DFT results

* tau-MnAl (space group P4/mmm): PBEsol ρ (I ∥ a) at 300 K 14 micro-ohm cm, ρ_c(300 K) 15 micro-ohm cm